[r²SCAN+SOC] WMo3C4 in Pmm2: formation energy = -0.21 eV atom⁻¹
[PET-MAD-S 1.6 (machine-learned potential)] Ag3AuTeSe in R3: formation energy = -0.08 eV atom⁻¹